DFT results

vdW-DF3-opt1 run on Sc5Si2Te2 (space group Cmce, No. 64), (110) face, slab thickness = 12.9 Å finished: electron work function = 4.02 eV
hybrid DFT (HSE06) run on Au3Sn2Sb, thin film exposing the (110) face, ~13 Å thick, indexed on the ordered crystal's axes, outermost Sn replaced by In finished: electron work function = 4.18 eV
DFT (r2SCAN) run on AuCu2Zn (space group I-4m2, No. 119), (100) face, slab thickness = 7.5 Å finished: electron work function = 4.56 eV
DFT (PBEsol) run on LaAu2In (space group P63/mmc, No. 194), (10-10) face, slab thickness = 12.5 Å finished: electron work function = 3.49 eV
DFT (r2SCAN) run on Co6PdNi (space group P3m1, No. 156), (11-20) face, slab thickness = 3.8 Å finished: electron work function = 4.49 eV
HSE12s run on Mo3Co3Al2 (space group R32), (10-10) surface, 10.0 Å film finished: electron work function = 4.41 eV
DFT (PBEsol) run on Rh3Co4 (space group R-3m), (11-20) surface, 5.2 Å film finished: electron work function = 4.61 eV
HISS run on Sc6NiZn5 (space group Cmmm, No. 65), (010) face, slab thickness = 20.8 Å finished: electron work function = 3.93 eV